Computed values

gas-phase reaction AlMe2(OiPr) → AlMe2 + OiPr
functional: a collision-limit estimate on r2SCAN-D4//PBE0-D3(BJ)
remark: not checked against measurements
log10(k∞,max/s⁻¹) at 200 °C: -32.4
log10(k∞,max/s⁻¹) at 300 °C: -23.3
log10(k∞,max/s⁻¹) at 400 °C: -17.0

gaseous Y(vinyl)Cl2, name: dichloro(vinyl)yttrium
functional: ωB97M-V without VV10//ωB97X-D3(BJ)
remark: not checked against measurements
average static electronic dipole polarizability: 13.2 Å³